At the RPBE level, the (101) surface of monoclinic Cr3NiP4 [Pm, No. 6] (remark: on the second side of (101), next to Cr) shows a final-state energy E_FS for N2 dissociation (adjacent fragments, RPBE) of -0.38 eV.
At the RPBE level, the (10-10) surface of hexagonal Sc2SnC [P6_3/mmc, No. 194] (remark: on (10−10), nearest to C) shows a final-state energy E_FS for N2 dissociation (adjacent fragments, RPBE) of -0.98 eV.
At the RPBE level, the (111) surface of Ca2AgSi3 [Fmmm] (remark: on (111), next to Ca and Si) shows a final-state energy E_FS for N2 dissociation (adjacent fragments, RPBE) of 0.32 eV.
According to RPBE, the (001) surface of SrEu2Zn [P4/mmm] (remark: on the Sr side of (001), next to Eu, Sr and Zn) has a final-state energy E_FS for N2 dissociation (adjacent fragments, RPBE) of -2.66 eV.
According to RPBE, the (111) surface of cubic Pd7Cd4Ga6 [Im-3m, No. 229] (remark: on the Pd6Cd4Ga3 side of (111), next to Cd, Ga and Pd) has a final-state energy E_FS for N2 dissociation (adjacent fragments, RPBE) of 2.19 eV.
At the RPBE level, the (100) surface of orthorhombic FeCo6Al5 [Cmmm, No. 65] (remark: on (100), next to Co and Fe) shows a final-state energy E_FS for N2 dissociation (adjacent fragments, RPBE) of -1.21 eV.
At the RPBE level, the (113) surface of tetragonal Sc2NiGa8 [P4/mmm, No. 123] (remark: on (113), next to Ga and Sc) shows a final-state energy E_FS for N2 dissociation (adjacent fragments, RPBE) of 0.14 eV.
According to RPBE, the (0001) surface of hexagonal Ti6GaSi [P-6m2, No. 187] (remark: on the Ti3Si side of (0001), next to Si and Ti) has a final-state energy E_FS for N2 dissociation (adjacent fragments, RPBE) of -3.88 eV.
According to RPBE, the (111) surface of L12 Mn3Ge [Pm-3m] (remark: on the first side of (111), next to Ge and Mn) has a final-state energy E_FS for N2 dissociation (adjacent fragments, RPBE) of 1.02 eV.
According to RPBE, the (122) surface of orthorhombic Mo3Mn3B4 [Amm2, No. 38] (remark: on the MoB side of (122), next to B, Mn and Mo) has a final-state energy E_FS for N2 dissociation (adjacent fragments, RPBE) of -1.62 eV.
At the RPBE level, the (001) surface of Hf2Pd2Au [Cmcm] (remark: on (001), next to Au and Hf) shows a final-state energy E_FS for N2 dissociation (adjacent fragments, RPBE) of -1.76 eV.